First-principles data

cubic KCdF3 / DFT (r2SCAN) / electric field gradient Vzz at K: 0.00 ×10²¹ V/m² / electric field gradient Vzz at Cd: 0.00 ×10²¹ V/m² / electric field gradient Vzz at F: 7.36 ×10²¹ V/m² / asymmetry parameter η of the F EFG tensor: 0.00
SrCrCoP2 in I-4m2 / DFT (r2SCAN) / electric field gradient Vzz at Sr: -3.26 ×10²¹ V/m² / asymmetry parameter η of the Sr EFG tensor: 0.00 / magnitude of the Sr quadrupole coupling constant: 24.1 MHz / highest-frequency Sr NQR line: 4.01 MHz / electric field gradient Vzz at Cr: 2.61 ×10²¹ V/m² / asymmetry parameter η of the Cr EFG tensor: 0.00
KCrSnTe3 in P2_1/m / r2SCAN+rVV10 / electric field gradient Vzz at K: -1.64 ×10²¹ V/m² / asymmetry parameter η of the K EFG tensor: 0.49 / magnitude of the K quadrupole coupling constant: 2.40 MHz / highest-frequency K NQR line: 1.25 MHz / electric field gradient Vzz at Cr: 0.61 ×10²¹ V/m² / asymmetry parameter η of the Cr EFG tensor: 0.03
LaYRu2Si2 in P4mm / DFT (r2SCAN) / electric field gradient Vzz at La: -8.19 ×10²¹ V/m² / asymmetry parameter η of the La EFG tensor: 0.00 / magnitude of the La quadrupole coupling constant: 40.8 MHz / highest-frequency La NQR line: 8.74 MHz / electric field gradient Vzz at Y: -0.08 ×10²¹ V/m² / asymmetry parameter η of the Y EFG tensor: 0.00